neutral complex [Bi(C2O4)(OH)(H2O)3] in water, pentagonal pyramidal, singlet, ligand bound by 2 carboxyl O; ligand, in any protonation state: oxalate / B3LYP-D4/C-PCM with no outer waters / highest vibrational wavenumber in the harmonic approximation: 3830 1/cm
[Hg(NH2OH)(OH)(H2O)2]+ (solvent: water), distorted seesaw, singlet, ligand bound by 1 amine N, protonated at O on N; ligand, in any protonation state: hydroxylamine / B3LYP-D4/C-PCM with no outer waters / highest vibrational wavenumber in the harmonic approximation: 3842 1/cm
aqueous [TeO(C2H5NO2)(OH)2], seesaw, singlet, ligand bound by 1 carboxyl O, protonated at amine N; ligand, in any protonation state: glycinate / B3LYP-D4/C-PCM with no outer waters / highest vibrational wavenumber in the harmonic approximation: 3723 1/cm
neutral complex [Ba(C2H3O2)(OH)(H2O)4] in water, roughly capped trigonal prismatic, singlet, ligand bound by 2 carboxyl O; ligand, in any protonation state: acetate / B3LYP-D4/C-PCM with no outer waters / highest vibrational wavenumber in the harmonic approximation: 3845 1/cm